Computed values

[LAK on r2SCAN geometries] amorphous In-Ga-O with In:Ga = 3:1, nearest metal to an H on metal at interstitial H (charge -1) (remark: such values missed their lab check; a learned potential made the glass; some sites include a lasting rearrangement of the glass; most sites probably have a lower form): gallium-71 quadrupolar coupling magnitude C_Q averaged across 8 sites where the atom is gallium = 20.1 MHz, minimum absolute ⁷¹Ga quadrupolar coupling constant C_Q among 8 sites where that atom is Ga = 10.7 MHz, absolute ⁷¹Ga C_Q (highest of 8 sites where that metal is Ga) = 30.0 MHz, std. dev. (1σ) of abs(C_Q) for ⁷¹Ga over 8 sites where the atom is Ga = 6.4 MHz, mean magnitude of the ⁷¹Ga quadrupole coupling constant C_Q over the 4 sites bonded to 3 O and 1 H = 22.9 MHz, mean magnitude of the ⁷¹Ga quadrupole coupling constant C_Q over the 4 sites bonded to 4 O and 1 H = 17.3 MHz
[DFT-r2SCAN] amorphous oxide with a metal composition of In:Ga:Zn = 2:1:3, metal atom (of those within 4 Å) whose 1s level changes most at interstitial H (charge +1) (remark: such values missed their lab check; a learned potential made the glass; some sites include a lasting rearrangement of the glass): gallium-71 quadrupolar coupling magnitude C_Q averaged across 4 sites where the atom is gallium = 24.9 MHz, minimum absolute ⁷¹Ga quadrupolar coupling constant C_Q among 4 sites where that atom is Ga = 20.2 MHz, absolute ⁷¹Ga C_Q (highest of 4 sites where that metal is Ga) = 26.9 MHz, std. dev. (1σ) of abs(C_Q) for ⁷¹Ga over 4 sites where the atom is Ga = 3.1 MHz
[DFT-r2SCAN] amorphous oxide with a metal composition of In:Ga:Zn = 5:1:6, metal with a share of the trapped electrons at an O vacancy (charge 0) (remark: such values missed their lab check; a learned potential made the glass; some sites may ionize in a larger cell; some sites include a lasting rearrangement of the glass): absolute ⁷¹Ga C_Q (highest of 7 sites where that metal is Ga) = 21.9 MHz, std. dev. (1σ) of abs(C_Q) for ⁷¹Ga over 7 sites where the atom is Ga = 3.9 MHz